When the P21/c phase of HfO2 (coherent with the (011) plane of the polar phase at +1% biaxial strain, in its own most stable orientation) is calculated with r²SCAN+rVV10, the theoretical density is 10.263 g/cm³ and the effective phonon frequency of the polar modes is 329 cm⁻¹.
When the gas-phase ion-pair formation e⁻ + SiF2(NEt2) → SiF2⁻ + NEt2⁺ (rearranged) + e⁻ is calculated with r²SCAN-D4//ωB97X-D3(BJ) (remark: not checked against measurements), the 0 K thermochemical limit for the reaction is 6.89 eV.
When Pd diffusion within the Σ5 symmetric tilt grain boundary with (310) boundary plane and [001] tilt axis in fcc Au is calculated with RPBE (remark: the same calculation in r2SCAN missed its lab check; may depend on the cell's width), the energy of the segregated solute minus that at its most stable site in bulk Au is 0.03 eV.
We ran r²SCAN on HSE06 geometries on Cr on Si's site in 4H-SiC (space group P63mc) (4H polytype, charge 0, spin 1, on the quasi-cubic site of Si, about C3v symmetry, nucleus: C with 4 Si at 1.88 to 1.89 Å, 3.64 Å from the atom with the most spin, mean of 6 alike) (remark: in a test radical the isotropic part was over 25% off the all-electron value) and found that its isotropic ¹³C hyperfine coupling constant is 0.23 MHz and its anisotropic ¹³C HFC A_aniso (A∥ = A_iso + 2A_aniso) is 0.45 MHz.
When the reaction O-H* + Ru(EtCp)2 → O-Ru(EtCp)* + EtCpH (Ru(EtCp)2 = bis(ethylcyclopentadienyl)ruthenium) at a full inhibitor layer of (dimethylamino)trimethylsilane (bound by SiMe3(NMe2) + H* → SiC3H9* + C2H7N; 2.5 per nm²), less one molecule per cell, on hydroxylated α-cristobalite SiO2(101) (4.9 single silanols/nm²) (1.63 nm² supercell, gas pressure 10 Pa) is calculated with transition-state theory on r²SCAN+rVV10 (remark: not checked against measurements; the separated products may be too high; with estimated vibrations), the Arrhenius-form activation energy for release of the gaseous product from the surface at 250 °C is 1.16 eV, the base-10 logarithm of the Arrhenius A factor for release of the gaseous product from the surface, in s⁻¹, at 250 °C is 17.7 and the decadic logarithm of the rate constant for release of the gaseous product from the surface in s⁻¹ at 250 °C is 6.6.
We ran HSE06 on an O vacancy with added 2 H near the interface of amorphous SiO2 on amorphous InGaZnO4 (0.3 Å into the amorphous SiO2 from interface 1) (remark: one site in one model) and found that its integrated spin density in charge state +2 is 0.00 μ_B.
We ran scalar-relativistic r²SCAN on an isolated pair of neutral Cu and Rb atoms (lowest electronic state found, spin-unrestricted) and found that its 2M_S at R = 0.25 Å is 0.00, its 2M_S at R = 0.3 Å is 2, its 2M_S at R = 0.35 Å is 2, its 2M_S at R = 0.4 Å is 2, its 2M_S at R = 0.45 Å is 2 and its 2M_S at R = 0.5 Å is 2.
We ran r²SCAN on O interstitial in amorphous In-Zn-O (In:Zn = 2:1) (at a site where it rests at charge 0 as a peroxide ion, with O bonded to In at 2.22 Å, In at 2.25 Å, and O bonded to In at 2.22 Å, In at 2.31 Å, Zn at 2.40 Å) (remark: a learned potential made the glass; not checked against measurements, and a related check on crystals missed; one site in one model) and found that its (2-/0) thermodynamic transition level above the valence band edge is 0.57 eV.
We ran transition-state theory on r²SCAN+rVV10 on the reaction O-H* + HfCl4 → O-HfCl3* + HCl at a full inhibitor layer of acetic acid (bound by AcOH + OH* → C2H3O2* + H2O; 5.7 per nm²), less one molecule per cell, on native cobalt oxide, modelled as wurtzite CoO(0001) with 5.7 bridging OH/nm² (1.40 nm² supercell, gas pressure 10 Pa) (remark: not checked against measurements; from a constrained structure, not a true saddle; the products lie above the transition state; with estimated vibrations) and found that its Arrhenius activation energy referenced to the adsorbed state at 250 °C is 0.81 eV, its base-10 logarithm of the Arrhenius A factor for reaction from the adsorbed precursor state in s⁻¹ at 250 °C is 13.1, its log10 of the surface reaction rate constant relative to the adsorbed state, k in s⁻¹, T = 250 °C is 5.4 and its log10 of the reaction probability per impingement at T = 250 °C is 0.0.
When the gas-phase reaction YBr2 → YBr + Br is calculated with ωB97M(2)//PBE0-D3(BJ) (remark: not checked against measurements), the bond dissociation enthalpy, ΔH_298 is 418.8 kJ/mol.
We ran RPBE//rev-vdW-DF2 on Mo((CH3)3CN)N adsorbed on Mo/N-terminated β-Mo2N(001) (remark: the same calculation in rev-vdW-DF2 missed its lab check; the program warned about an electronic state) and found that its energy of formation from Mo(s), CH4(g), NH3(g) and H2(g) is 4.42 eV.
When one Ag atom on free-standing graphene with a six-atom hole (one ring) whose 6 rim atoms are replaced by O (at the transition state for passing through) is calculated with r²SCAN+rVV10 (remark: the spin state depends on the k-mesh), the Hirshfeld-partitioned spin magnetization on Ag is 0.40 μ_B and the total spin magnetic moment is 0.72 μ_B.
When the reaction W(CO)5(N2)(g) + e⁻ → W(CO)4(N2)⁻(g) + CO⁺(g) + e⁻ is calculated with B2GP-PLYP-D3(BJ)//ωB97X-D3(BJ) (remark: not checked against measurements), the 0 K thermochemical limit for the reaction is 14.04 eV.
When As on Si's site next to Zn on Si's site in diamond cubic Si (space group Fd-3m) (charge 0, spin 1/2, about Cs symmetry, nucleus: Si with 4 Si at 2.35 to 2.36 Å, 3.81 Å from the atom with the most spin, mean of 2 alike, the lower in isotropic coupling's size of 2 such) is calculated with r²SCAN on HSE06 geometries, the spin density integrated over the atom's Voronoi cell is 0.016 electrons.
When the gas-phase reaction MoF5(NHMe) → MoF5 + NHMe is calculated with ωB97M-V//PBE0-D3(BJ) (remark: not checked against measurements; unsure, as CCSD(T) disagrees), the bond dissociation enthalpy, ΔH_298 is 195.1 kJ/mol, the Gibbs free energy of reaction at 298 K and 1 bar is 137 kJ/mol, the Gibbs free energy of reaction at 500 K and 1 bar is 97 kJ/mol and the Gibbs free energy of reaction at 700 K and 1 bar is 58 kJ/mol.
We ran BEEF-vdW on rescaled rev-vdW-DF2 geometries on the Pt_Ni defect 0.5 Å beneath the Ni/Si-terminated (111) surface of NiSi (indices refer to a cell with b < a < c) (remark: the same calculation in rev-vdW-DF2 missed its lab check on pure metals) and found that its E_f(Pt_Ni) vs. solid Pt and FM bulk Ni is -0.48 eV and its energy change on moving the impurity to this site from an equivalent site 4.0 Å below the surface is -0.35 eV.